DFT results

AM05 gives ScInO3 (space group R3c) (at 3 GPa) an average electron effective mass of 0.40 m0. DFT (PBEsol) predicts that In2ScAlN4 (indium scandium aluminum nitride) (space group Pm) (+3% biaxial strain in the (100) plane, other dimensions held) has a calculated band gap of 0.85 eV. r2SCAN meta-GGA predicts that tetragonal perovskite BaTiO3 has a lowest zone-center optical phonon frequency (negative if imaginary) of -127.9 1/cm, a mean electronic dielectric constant ε_∞ of 5.456, an isotropically averaged refractive index n(λ → ∞) of 2.336 and a Δn (n_e − n_o) of -0.151. Experimentally, it has an electronic permittivity of 5.76 (square of refractive index), a refractive index of 2.4 (average) and a size of the birefringence of 0.056 (single crystal, at 546 nm, 298 K). PET-OMat-S (machine-learned potential) gives HfGeSi (space group F222) a lowest zone-center optical phonon frequency (negative if imaginary) of 103.4 1/cm. PET-OMat-S (machine-learned potential) gives Sc2AlGa3N6 (scandium aluminum gallium nitride) (space group P2/m) an arithmetic mean of the Voigt and Reuss shear moduli of 109.2 GPa, an E_Hill of 275.3 GPa, a Hill-averaged Poisson ratio of 0.261, a polycrystalline longitudinal elastic wave velocity v_l of 7.797 km s⁻¹, a polycrystalline shear wave velocity of 4.437 km s⁻¹ and an elastic-constant Debye temperature T_D of 676.4 K. DFT (PBE) gives O4 Se1 Zn1 (space group F-43m) (remark: doubtful) a DOS within ~0.2 eV of E_F of 0.589 states/eV per atom. PBE+D3(BJ) gives BiTe (bismuth telluride) (space group P-3m1) (+0.8% biaxial strain in the (0001) plane) a lattice parameter along the a axis of 4.462 Å, a cell parameter along the c axis of 23.61 Å, a ρ of 8.237 g/cm3, a mean nearest-neighbor separation of 3.109 Å, a shortest Te–X distance (X in the first shell) of 3.081 Å and a maximum distance from Te to its first-shell neighbors of 3.258 Å. In experiments on unstrained BiTe (P-3m1), a = 6.47 Å (298 K). In experiments on unstrained BiTe (tsumoite, P-3m1), the density is 8.16 g/cm³ (measured specific gravity). DFT (PBEsol) predicts that MgCd2ZnS4 (magnesium cadmium zinc sulfide) (space group P3m1) has an average electron effective mass of 0.17 m0.